Simulation summary

1. HfZr₃Ru₄Co₁₆ in P4̄3m: DFT-PBEsol E_f -0.17 eV per atom
2. PdAu2In6 in Immm: DFT-r2SCAN average volume per atom 23.0 Å³ per atom
3. Ni₇RhAl₈ in I4/mmm, near pair: DFT-PBEsol (remark: doubtful) pair association energy (negative favors association) -0.018 eV
4. Cu₂CdSiS₄ in Pmn2₁, Pt(Si) center, 1 of 4 replaced: DFT-r2SCAN cell parameter a 7.634 angstrom, unit-cell parameter b 6.404 angstrom, length of lattice vector c 6.296 angstrom, mean dopant–neighbour distance over the 4 closest atoms 2.317 angstrom, relative variation of the volume per atom 0.634 %
5. Ca₂Zn₃Al in P6₃/mmc, (101̄0) surface plane, film 14.5 angstroms in thickness: TM work function φ 2.88 eV
6. HfSnS₂Te₂ in P3̄m1, V(Sn)× center, relative to the pure elements, supercell of 24 atoms: optB88-vdW (remark: doubtful: it includes the strain energy of another functional's geometry) defect formation enthalpy ΔHf 3.38 eV
7. Lu₂FeS₄ in Fd3̄m, Se(S) center, 1 of 16 replaced: DFT-HSE06 ΔE_sub 0.36 eV
8. ordered Ba₀.₂₅Ca₀.₇₅Se in P4/mmm, (110) surface plane, film 6.1 angstroms in thickness: DFT-HSE06 VBM depth below vacuum 4.88 eV
9. Ca₂SiSe₄ in Cmmm: CAM-B3LYP average volume per atom 27.3 Å³ per atom
10. CuGaGe in F4̄3m, (110) surface plane, film 6.1 angstroms in thickness: DFT-r2SCAN average nearest-neighbor distance 2.492 angstrom, z_max − z_min of the slab's atomic positions 4.263 angstrom, minimum interatomic distance 2.451 angstrom
11. cobalt arsenic sulfide in Pmn2₁, (010) surface plane, film 13.6 angstroms in thickness: DFT-PBEsol surface energy σ 1.92 J/m2
12. silver(I) fluoride in P6₃/mmc, (101̄0) surface plane, film 7.9 angstroms in thickness: DFT-PBEsol work function φ 5.60 eV